First-principles data

compound  symmetry  case  theory  remark  result
sinoite (Si2ON2)  -  Re substitutional on Si (ReSi)  HSE06 hybrid DFT  -  shortest Re–N bond length, q = -4 1.77 angstrom; Δr(Re) from the lattice site, q = -4 0.55 angstrom
ordered Sc0.125Al0.875N  Cm  Re substitutional on Sc (ReSc), ordered phase of the alloy  r2SCAN meta-GGA  this charge state isn't settled  shortest Re–N bond length, q = -1 2.06 angstrom; Δr(Re) from the lattice site, q = -1 0.27 angstrom
GaN  -  Re substitutional on Ga (ReGa)  r2SCAN meta-GGA  -  shortest Re–N bond length, q = +4 1.83 angstrom; Δr(Re) from the lattice site, q = +4 0.04 angstrom; shortest Re–N bond length, q = +3 1.89 angstrom; Δr(Re) from the lattice site, q = +3 0.05 angstrom; shortest Re–N bond length, q = +2 1.94 angstrom; Δr(Re) from the lattice site, q = +2 0.06 angstrom
hexagonal BN  -  Re substitutional on B (ReB)  r2SCAN+rVV10  this charge state isn't settled  shortest Re–N bond length, q = -2 2.05 angstrom; Δr(Re) from the lattice site, q = -2 1.48 angstrom